Calculations on La8Au2Ag (C2/m) with MGGAC yield a theoretical band gap Eg of 0.00 eV.
Calculations on VFeCoGa (No. 216) (+0.8% uniaxial strain along [001]) with MS1 yield a V/N of 11.6 Å³ per atom.
Calculations on MgTi2C (No. 166) with SevenNet-0 (machine-learned potential) yield an E_f of -0.53 eV per atom.
With LAK, we obtain for SnPtS4 (No. 115) (remark: doubtful: it includes the strain energy of another functional's geometry) an E − E(Imma ordering) of -5.334 meV atom⁻¹.
Calculations on ErZrCo2 (No. 123) with MS0 yield a N(E) within ~0.2 eV of EF of 0.464 states/eV per atom, a mean Fermi velocity ⟨vF⟩ of 5.488 10⁵ m/s, a spin polarisation in the vicinity of the Fermi level of 30.51 % and a largest on-site spin moment of 2.666 μ_B.
With BEEF-vdW, we obtain for In3AlAs2Sb2 (P-4m2) (+3.6% uniaxial strain along [100], other dimensions held) a ΔE vs. the undeformed cell of 9.193 meV atom⁻¹ and a σ (uniaxial, tension positive) of 2.546 GPa.
With PBEsol, we obtain for Ti2Mn2Ir2GaAl (P-4m2) an E_f of -0.65 eV per atom.
Calculations on Ga4NP3 (No. 156) (-1% uniaxial strain along [1-100]) with r2SCAN yield a unit-cell parameter a of 3.672 Å, a lattice parameter c of 12.16 Å, a ρ of 4.479 g cm⁻³, a mean nearest-neighbor separation of 2.196 Å, a minimum distance from N to its nearest neighbors of 1.961 Å and a maximum distance from N to its first-shell neighbors of 2.204 Å.
Calculations on Hf4RuN4 (No. 87) with r2SCAN yield a V/N of 12.3 Å³ per atom.
With MACE-MPA-0 (machine-learned potential), we obtain for HgRu2P (No. 63) (remark: doubtful: it relaxed to a cell whose proportions differ from the given one's by over 8%) a polycrystalline shear modulus in the Voigt-Reuss-Hill approximation of 32.10 GPa, a Hill-averaged Young's modulus of 89.43 GPa, a Poisson's ratio from the Hill-averaged bulk and shear moduli of 0.393, a longitudinal acoustic velocity (polycrystalline average) of 3.969 km/s, a shear sound speed (polycrystalline) of 1.666 km/s and a θD from elastic constants of 224.7 K.
Calculations on V4C3O (No. 166) with PBEsol yield a N(E) within ~0.2 eV of EF of 0.502 states/eV per atom.
With rev-vdW-DF2, we obtain for ScSbSeTe2 (No. 166) a theoretical band gap Eg of 0.00 eV.
With r2SCAN, we obtain for Mn2W5 (No. 12) (on the lattice of V2W5) a N(E) within ~0.2 eV of EF of 0.714 states/eV per atom, a spin polarisation in the vicinity of the Fermi level of 38.92 % and a largest on-site spin moment of 2.749 μ_B.
Calculations on Ruddlesden-Popper Ba2ZrO4 (+3% uniaxial strain along [001], other dimensions held) with r2SCAN yield a median photon energy of the optical transitions of 8.606 eV, a ΔE vs. the undeformed cell of 7.777 meV atom⁻¹ and a σ (uniaxial, tension positive) of 4.971 GPa.
Calculations on Cu3AsSe4 (No. 215) (-3% uniaxial strain along [001], other dimensions held) with MVS yield a N(E) within ~0.2 eV of EF of 0.269 states/eV per atom.
Experimentally, unstrained Se (hexagonal, P3121) has a band gap of 1.74 eV (300 K). With vdW-DF2, we obtain for trigonal Se (+4.5% uniaxial strain along [11-20]) a theoretical band gap Eg of 0.72 eV.